[r²SCAN] Ru₃Si (P4/mmm): V/N = 13.0 Å³/atom
[r²SCAN] TaVGe₂ (Cmcm): density = 9.91 g/cc, energy above the convex hull of competing phases = 222 meV per atom, cohesive energy = 5.23 eV per atom, D(E_F) = 0.42 per eV per atom
[r²SCAN] Lu₂Fe₃CoSi₄ (P4/nmm): heat of formation = -0.60 eV per atom
[HSE06] HgBeS₂ (I4̄2d): heat of formation = -0.68 eV per atom
[r2SCAN+U] MnSbO(BO₃) (Pnma): spontaneous weak-ferromagnetic magnetisation μ_0M = 2.0 mT
[r²SCAN] ScMnSi (P4/nmm): net spin moment = 0.00 Bohr magnetons per atom
[r²SCAN] CdBe₂O₃ (Pm): heat of formation = -2.35 eV per atom
[r²SCAN] MnHfN (P2₁/m): net spin moment = 0.00 Bohr magnetons per atom
[r²SCAN] BeZrSiO₅ (P2₁/c): calculated minimum direct band gap = 4.50 eV
[HSE06+D3] Bi₂CoSnO₆ (P2₁/c): largest atomic magnetic moment = 2.58 μB, magnetisation μ_0M = 0.00 T, energy change from FM to the most stable non-FM ordering = -11 meV per magnetic atom
[HSE06] Sr3N2 (R-3c): calculated band gap E_g = 1.01 eV
[LAK] CsCaP (P4/nmm): V/N = 35.0 Å³/atom
[r²SCAN] Mn₃Zn₂Ge₅ (P2₁/m) (remark: the magnetic order is undecided): net spin moment = 0.94 Bohr magnetons per atom
[r2SCAN+rVV10] NiSnSb₂S₆ (P1̄): net spin moment = 0.00 Bohr magnetons per atom
[r²SCAN] TaAs₃ (C2/m): V/N = 18.8 Å³/atom
[r2SCAN+rVV10] ordered Bi₂Te₀.₅S₂.₅ (Cmc2₁): calculated band gap E_g = 1.24 eV